Simulation summary

1. GaNiPtSc [P-6m2], (11-20) slab, 10.4 Å thick: r2SCAN meta-GGA avg. NN distance rNN 2.528 Å, separation of the film's two opposite outermost atomic planes 8.320 Å, shortest interatomic distance d_min 2.409 Å